Computed values

Q: What does MS-B86bl give for NbW<sub>4</sub>Si<sub>3</sub>C<sub>8</sub> in P3m1, #156?
A: The D(E) averaged from about 0.4 eV below to about 0.4 eV above E<sub>F</sub> is 0.451 states/eV per atom.

Q: What does HSEsol give for Li<sub>2</sub>AgAsSeS<sub>3</sub> in Cm, #8?
A: The computed band gap E<sub>g</sub> is 2.14 eV.